First-principles data

We ran transition-state theory on rev-vdW-DF2//r²SCAN+rVV10 on the reaction [C6H6N]* + Ru(tmm)(CO)3 → [C6H6N]Ru(tmm)(CO)2* + CO (Ru(tmm)(CO)3 = tricarbonyl(trimethylenemethane)ruthenium) at a full inhibitor layer of aniline (bound by aniline + OH* → C6H6N* + H2O; 2.3 per nm²), less one molecule per cell, on hydroxylated monoclinic ZrO2(-111), with 4.5 bridging OH per nm² (1.33 nm² cell, gas at 10 Pa) (remark: not checked against measurements; an unconfirmed saddle; with estimated vibrations) and found that its log10 k$_{fwd}$ (k$_{fwd}$ in s⁻¹, adsorbed reactant) at 250 °C is -6.6. We ran r²SCAN+rVV10 on tetragonal (P42/nmc) HfO2 with Mg on 6.25% of the cation sites and compensating vacancies on 3.12% of the O sites (stress-free, one quasi-random Hf30Mg2O62 cell) (remark: not checked against measurements; the tetragonal cell is distorted, and is tetragonal only on average) and found that its shortest pseudocubic lattice parameter is 5.059 Å, its intermediate pseudocubic lattice parameter is 5.061 Å and its longest cell edge in the pseudocubic setting is 5.133 Å. We ran r²SCAN+rVV10 on the (31-40)-oriented 180° domain wall in ZnS with the wurtzite structure (kinked IDB*, kink spacing 3½ cells, migrating by kink motion, -2% biaxial strain perpendicular to the polar axis) (remark: this method missed its lab check) and found that its expansion normal to the domain wall is 9 pm. We ran rev-vdW-DF2 on acac adsorbed on Al/Ir-terminated IrAl(110) (acac: acetylacetonate) and found that its d$_{min}$(C–Ir), adsorbate C to surface Ir is 2.16 Å, its d$_{min}$(O–Al), adsorbate O to surface Al is 1.86 Å, its d$_{min}$(O–Ir), adsorbate O to surface Ir is 2.24 Å, its maximum C–C bond distance in the adsorbate is 1.51 Å and its longest C-O bond length in the adsorbate is 1.39 Å. We ran LAK on r²SCAN geometries on an O atom (bonded to 2 In, 1 Ga and 1 Zn; to 1 In, 1 Ga and 1 Zn without the defect; 3.81 Å from the defect) at an O vacancy (charge 0; the missing O was bonded to 1 In, 1 Ga and 2 Zn; nearest metals In at 1.6 Å, Zn at 1.8 Å, Ga at 2.3 Å, Zn at 2.8 Å and Ga at 3.4 Å) in a-InGaZnO$_4$ model prepared by cooling at 270 K/ps (remark: such values missed their lab check; a learned potential made the glass) and found that its C_Q(¹⁷O) is -3.02 MHz. We ran binary-encounter-Bethe (BEB) theory on Hartree-Fock orbitals with an ωB97M-V threshold on gaseous SnCl2(OMe) (name: dichloro(methoxo)tin) (remark: not checked against measurements) and found that its Maxwellian EII rate coefficient at kT_e = 2 eV is 2.4e-16 m³/s, its Maxwellian EII rate coefficient at kT_e = 3 eV is 2.2e-15 m³/s, its Maxwellian EII rate coefficient at kT_e = 5 eV is 1.6e-14 m³/s and its Maxwellian EII rate coefficient at kT_e = 10 eV is 9e-14 m³/s. We ran r²SCAN-D4//ωB97X-D3(BJ) on the gas-phase dissociative electron attachment e⁻ + Bi(SH)2 → Bi(SH)⁻ + SH (remark: not checked against measurements) and found that its thermodynamic threshold energy at 0 K is 0.63 eV. We ran DD-PBE0 on r²SCAN geometries on an extra Tl atom in organosilicate glass (SiCOH) with CH2 as a quarter of its bridges (mean over cells' lowest sites) (remark: not checked against measurements; the glass is a bond-switching model) and found that its charge-state transition level (+1/0) referenced to the VBM is 5.77 eV. When Ta/AlN(10-10) (single adatom, bare surface) is calculated with transition-state theory on r²SCAN+rVV10 (remark: this method missed its lab check on barriers; assumes that the spin changes freely along the path), the jump rate per path in the next-easiest direction after the easiest at 25 °C is 8.1e-38 s⁻¹, the jump rate per path in the next-easiest direction after the easiest at 100 °C is 1e-27 s⁻¹, the jump rate per path in the next-easiest direction after the easiest at 250 °C is 3.3e-16 s⁻¹ and the jump rate per path in the next-easiest direction after the easiest at 400 °C is 8.1e-10 s⁻¹. We ran optB88-vdW//rev-vdW-DF2 on RuCl3* → RuCl2* + Cl* on the Al-terminated RuAl(100) surface (remark: this method puts whole depositions too far uphill; a bond is so stretched that an adsorbate may be little more than its pieces) and found that its reaction energy E$_{rxn}$, non-interacting separate adsorbates is -0.60 eV. When the gas-phase reaction Al(CH3CH(CH2)CH3)I2 → AlHI2 + CH3C(CH2)CH3 is calculated with transition-state theory on ωB97M(2)//PBE0-D3(BJ) with Lindemann falloff (remark: the same calculation in ωB97M-V missed its lab check on main-group rates; the saddle lies below the separated products), the log₁₀ of the unimolecular rate constant k$_{uni}$ (s⁻¹) at 300 °C in 100 Pa of N$_2$ is 1.7. When the monoanion [RuOF$_5$]⁻ in water solution (octahedrally coordinated, singlet spin state) is calculated with ωB97M-V/SMD//B3LYP-D4 with 12 explicit outer waters (remark: a closed shell was kept, though an open one is lower), the Σq_IAO(outer H2O) is -0.12 e.